First-principles data

gaseous SnMe3(dmae)⁺, doublet, cation of: (2-dimethylaminoethoxo)trimethyltin / ωB97X-D3(BJ) / largest C-Sn-N angle: 105 degrees / smallest C-Sn-O angle: 100 degrees / largest C-Sn-O angle: 103 degrees / N-Sn-O angle: 2 degrees
gaseous SnMe3(NC4H8)⁻, doublet, anion of: trimethyl(pyrrolidino)tin / ωB97X-D3(BJ) (remark: the ion is at best metastable) / largest C-Sn-N angle: 168 degrees